At the r²SCAN level, yttrium cobalt indium germanide (Y7Co4InGe12) (P4/m, #83) shows a mean Bader basin volume (Y) of 15.5 Å³, a mean Bader basin volume (Co) of 14.2 Å³, a mean Bader basin volume (In) of 27.3 Å³ and a mean Bader basin volume (Ge) of 21.2 Å³.
According to r²SCAN, the Y-Zr-Rh compound YZr2Rh (P4mm, #99) has a plasma frequency of 3.75 eV, a rms Fermi velocity of 3.63 ×10⁵ m/s, a resistivity times mean free path of 13.4 ×10⁻¹⁶ Ω m², a lowest plasma frequency of 3.13 eV, a highest plasma frequency of 4.02 eV and a resistivity times mean free path along best axis of 12.0 ×10⁻¹⁶ Ω m².